First-principles data

When iron substituting for aluminum in ordered ScCu2Ga1.5Al0.5 (space group P-4m2) (1 in every 4 substituted) is calculated with PBEsol, the electronic density of states near the Fermi level (within about 0.4 eV) is 0.572 states/eV per atom, the electron spin polarization in an energy window around EF is -5.08 %, the total spin moment per cell is 2.138 Bohr magnetons and the maximum local spin moment is 2.266 Bohr magnetons. When Ag3PTe4 (space group Pmn21) is calculated with mTASK, the theoretical energy gap between occupied and unoccupied states is 0.554 eV.